| Compound | Symmetry | Case | Functional | Result |
|---|---|---|---|---|
| TaVC | P3m1 | N substitutional on C (N(C)), 1 out of 9 | DFT-PBE | lattice parameter a 3.023 Å; lattice constant c 4.732 Å; average distance from the dopant site to its 6 nearest neighbors 2.112 Å; change in cell volume per atom -0.415 % |
| FeNiB2 | Amm2 | (010) surface, 7.0 Å film | DFT (LDA) | work function 5.13 eV |
| TaNbCN | Pm | - | PET-MAD-S 1.6 (machine-learned potential) | E_form -0.92 eV/atom |
| Hf4C3N | R-3m | neutral N monovacancy (V(N)), 32-atom supercell | DFT-PBE | average outward displacement of the defect's nearest neighbors 0.042 Å; largest displacement magnitude among host-lattice atoms 0.046 Å |